Computed values

Compound; Symmetry; System; Theory; Remark; Energy of substitution [eV]
rhombohedral Ru₂Pt; R32; Cu at the Ru position (Cu_Ru) (next to 6 Pt and 6 Ru), substitution level 1/16; MACE-MPA-0 (machine-learned potential); -; 0.6
orthorhombic Ga₆AsSb₅; Pmm2; Hg at the Ga position (Hg_Ga) (site 1 of 4), substitution level 1/12; LAK; doubtful: it includes the strain energy of another functional's geometry; 1.6
rhombohedral PbSnSeTe; R3m; In at the Sn position (In_Sn), substitution level 1/7; PET-OMAD-S (machine-learned potential); -; 0.1
Ag2Ta2S3Te3; Amm2; Cd substituting for Ag, 1 in 6; DFT-PBE; -; 0.0
L12 Pt₃Pb; Pm3̄m; Sb at the Pb position (Sb_Pb), substitution level 1/8; rev-vdW-DF2; -; -0.2
monoclinic ordered PtS₀.₂₅Se₁.₇₅; Pm; Fe at the Pt position (Fe_Pt) (site 3 of 3), substitution level 1/8; DFT-PBEsol; doubtful: it includes the strain energy of another functional's geometry; 0.4
trigonal AlBNP; P3m1; Ge at the Al position (Ge_Al), substitution level 1/9; PBE+D3(BJ); -; 1.7
orthorhombic ZrSSe; Imma; P at the Se position (P_Se), substitution level 1/8; DFT-PBE; -; 2.0
orthorhombic Hf₃Si₃P₈; Imm2; Zr at the Hf position (Zr_Hf) (site 1 of 2), substitution level 1/6; DFT-PBEsol; doubtful: it includes the strain energy of another functional's geometry; 0.0
hexagonal InGaSeTe; P6̄m2; P at the Te position (P_Te), substitution level 1/8; PBE+D3; doubtful: it includes the strain energy of another functional's geometry; 0.8
hexagonal MgPtHgSi; P6₃mc; Ag at the Hg position (Ag_Hg), substitution level 1/8; PET-OMAD-S (machine-learned potential); -; -0.5
trigonal Hf₃Nb₃Al₂C₄; P3̄m1; Si at the C position (Si_C) (next to 6 Nb), substitution level 1/12; PET-MAD-S 1.6 (machine-learned potential); -; 2.3
tetragonal ordered In₀.₂₅Al₀.₇₅As; I4/mmm; Cd at the Al position (Cd_Al) (site 2 of 2), substitution level 1/12; SevenNet-l3i5 (machine-learned potential); -; 0.0
trigonal GaAs; P3m1; P at the As position (P_As), substitution level 1/18; PBE+D3(BJ); doubtful: it includes the strain energy of another functional's geometry; -0.1
tetragonal Ta₄N₅; I4/m; O at the N position (O_N) (5-fold site), substitution level 1/20; MACE-MPA-0 (machine-learned potential); -; -1.6
zinc-blende BP; F-43m; Zn substitutional on B, 1/27 substitution; MACE-MPA-0 (machine-learned potential); -; 2.1